DFT results

According to r²SCAN-D4//ωB97X-D3(BJ), gaseous IrMeCl3 (name: trichloro(methyl)iridium) (remark: not checked against measurements) has a vertical ionization energy of 8.90 eV, an adiabatic ionization energy (AIE) of 8.61 eV and a VEA of 2.69 eV.

At the ωB97M-V//ωB97X-D3(BJ) level, gaseous CF3OO (name: trifluoromethylperoxyl radical) (remark: not checked against measurements) shows a vertical ionization energy of 12.11 eV, an AIE (cation is a loosely bound fragment complex) of 10.41 eV, a VEA of 1.58 eV and a vertical detachment energy of the anion of 3.11 eV.

At the B2GP-PLYP-D3(BJ)//ωB97X-D3(BJ) level, gaseous SiHFI (name: fluoroiodosilyl radical) (remark: not checked against measurements) shows a vertical ionization energy of 8.69 eV, a VEA of 1.42 eV, an adiabatic electron affinity of 2.28 eV and a vertical detachment energy of the anion of 2.89 eV.

According to ωB97M-V//ωB97X-D3(BJ), gaseous Cu(dmap)2 (name: bis(1-dimethylamino-2-propoxo)copper) (remark: not checked against measurements; far from the other functionals) has a vertical ionization energy of 7.20 eV.

At the ωB97M-V//ωB97X-D3(BJ) level, gaseous Ge(allyl)Cl3 (name: (allyl)trichlorogermane) (remark: not checked against measurements) shows a vertical ionization energy of 9.84 eV, an adiabatic ionization energy (AIE) of 9.26 eV, an adiabatic electron affinity of 1.37 eV and a vertical detachment energy of the anion of 3.21 eV.

According to r²SCAN-D4//ωB97X-D3(BJ), gaseous Ga(MeCp)Me2 (name: dimethyl(methylcyclopentadienyl)gallium) (remark: not checked against measurements) has a vertical ionization energy of 7.82 eV, an adiabatic ionization energy (AIE) of 7.27 eV, an adiabatic electron affinity of 0.25 eV and a vertical detachment energy of the anion of 1.24 eV.

According to B2GP-PLYP-D3(BJ)//ωB97X-D3(BJ), gaseous SiCp (name: (cyclopentadienyl)silicon) (remark: not checked against measurements) has a vertical ionization energy of 5.84 eV and an adiabatic ionization energy (AIE) of 4.94 eV.

At the PBE0-D3(BJ)//ωB97X-D3(BJ) level, gaseous IrCl2(OH) (name: dichloro(hydroxo)iridium) (remark: not checked against measurements; a ground state's spin is unsure) shows a vertical ionization energy of 9.12 eV, an adiabatic ionization energy (AIE) of 9.01 eV, a VEA of 2.07 eV and an adiabatic electron affinity of 2.84 eV.